DFT results

1. gaseous Te(NH2)(NHtBu)⁺, doublet, cation of: amido(tert-butylamido)tellurium: ωB97X-D3(BJ) (remark: the ion is at best metastable) Te Hirshfeld charge 0.62 e, Hirshfeld partial charge on the amido ligand 0.04 e, Hirshfeld charge on the tert-butylamido ligand 0.33 e, Hirshfeld spin density on Te 0.52, Hirshfeld spin population of the amido group 0.02, Hirshfeld spin population on the tert-butylamino group 0.46